Computed values

Crystal; Symmetry; Theory; Remark; Density of states within about 0.4 eV of the Fermi energy [states/eV per atom]
SnCdTe₂; R3̄m, rhombohedral; DFT-r2SCAN; doubtful; 0.215